DFT results

We ran transition-state theory on optB88-vdW//r2SCAN+rVV10 (no better than guessing on published processes) on the initial uptake of bis(ethylcyclopentadienyl)ruthenium after the inhibitor 1,3-dimethylimidazol-2-ylidene (100 Pa; a full layer wherever it stays) on uncovered Ru(0001) compared with a SiOCH surrogate, methylated amorphous SiO2 carrying 2.8 Si-bound CH3 and 1.4 OH per nm² (precursor at 10 Pa) (remark: r2SCAN+rVV10 missed its lab check on sticking probabilities; first steps on ideal surfaces, not a film's selectivity; one patch of a glass that a learned potential made; the slab may have a lower form; this approach missed its lab check on selectivity; uptake on Ru(0001) is rough; uptake on SiOCH may be too high) and found that its log10 of the uptake rate on Ru(0001) over that on SiOCH (150 °C) is -10.0, its log10 of the uptake rate on Ru(0001) over that on SiOCH (250 °C) is -10.8 and its log10 of the uptake rate on Ru(0001) over that on SiOCH (350 °C) is -9.9.